DFT results

| crystal | system | functional | remark | result |
|---|---|---|---|---|
| amorphous SiO₂ with 4.1 OH groups/nm² | O atom (in a molecule with no bond to the surface; bonded to C and Si) of intact adsorbed Si(nPr)(OMe)3, coverage = 0.69/nm2 | HSE06 ΔSCF on r²SCAN+rVV10 geometries | not checked against measurements; one small patch, and a learned potential made the glass; the surface is metastable, as it has a lower form | core-level O 1s binding-energy shift (relative to O bonded to C and Si in gaseous Si(nPr)(OMe)3) 0.12 eV |
| dissociative ionization of gaseous MoF₅(OH) to MoF₅⁺ + OH + 2e⁻ by electron impact | - | PBE0-D3(BJ)//ωB97X-D3(BJ) | not checked against measurements | thermochemical threshold energy at 0 K 12.80 eV |